formula  space group  case  functional  z component of the instantaneous local moment in frontier-band DMFT [Bohr magnetons]
LiTiO2  Fd-3m  u: 5.5, j: 0.1, bands: r2scan, kelvin: 600  r2SCAN+DMFT on the frontier bands at 600 K with U = 5.5 eV and J = 0.1 eV  1
CuBeO$_{2}$  P4$_{2}$/mmc  bands: r2scan, kelvin: 600  r2SCAN+DMFT on the frontier bands at 600 K  1